DFT results

We ran rev-vdW-DF2 on O<sub>2</sub>S<sub>2</sub>Sb<sub>4</sub>SeTe in P-1, #2 (P-1 site ordering, fraction of unlike pairs = 100%) and found that its V/N is 23.7 Å^3/atom.
When AlCaIn<sub>2</sub>Mn in P4/mmm, #123 (lattice fixed to that of BaMnAlIn<sub>2</sub>) is calculated with rMS-RPBEl, the spin polarization near E<sub>F</sub> is 21.86 %.
When MoPt<sub>3</sub>Ti<sub>4</sub> in P4/mmm, #123 is calculated with PET-OMat-S (machine-learned potential) (remark: without LO-TO splitting), the ω<sub>max</sub>(Γ) is 307 cm^-1.
We ran r2SCAN on Ca<sub>2</sub>Ir<sub>4</sub>Si<sub>3</sub>Ta in P-4m2, #115 and found that its bulk modulus B<sub>0</sub> is 162 GPa.
When BaCdNaSb in F-43m, #216 is calculated with HSE06 (remark: doubtful), the hole effective mass m<sub>h</sub>* harmonically averaged over directions is 0.432 m_e.
We ran PBEsol+D3 on C<sub>26</sub>H<sub>12</sub>Se<sub>8</sub> in P-1, #2 (lattice fixed to that of C<sub>26</sub>H<sub>12</sub>S<sub>8</sub>) and found that its electron effective mass m* is 3.21 m_e.
We ran TM on AlIrO<sub>4</sub> in I4<sub>1</sub>md, #109 and found that its near-Fermi-level density of states (DOS, window half-width ≈ 0.4 eV) is 0.323 states/eV per atom.
We ran r2SCAN on AlCa<sub>2</sub>Sn<sub>3</sub>Zn<sub>4</sub> in C222, #21 and found that its bulk modulus B<sub>0</sub> is 58 GPa.